First-principles data

We ran PBEsol on the neutral V_N defect (site 2 of 3) in tetragonal gallium aluminum nitride Ga2AlN3 (P-4m2, No. 115) (48-atom cell, from the pure elements) and found that its E_f is 4.54 eV.
We ran SevenNet-0 (machine-learned potential) on the Mn_Mo defect in beta-MoGe2 (I4/mmm, No. 139) (1 in 9) and found that its substitution energy E_sub is 1.18 eV.